Calculated properties

Q: What does DFT (r2SCAN) give for Zr2Sb (space group I4/mmm, tetragonal)?
A: The width of hyperbolic range is 0.00 eV and the mean interband ε2 from 800 to 2500 nm is 32.

Q: What does r2SCAN+U give for Ga2MnO4 (space group Imma, orthorhombic)?
A: The hole mass (along b) is 1.2 m_e and the hole mass (along a) is 1.9 m_e.

Q: What does DFT (r2SCAN) give for Zn2Ir3Fe (space group Cmmm, orthorhombic)?
A: The nearest neighbours (Fe–Ir) is 2.58 Å and the nearest neighbours (Ir–Zn) is 2.59 Å.

Task: estimate the r2SCAN+rVV10 result for FeBaB (space group P4/nmm, tetragonal).
Answer: log moment slope with log volume -0.34 and hydrostatic bulk modulus 37.1 GPa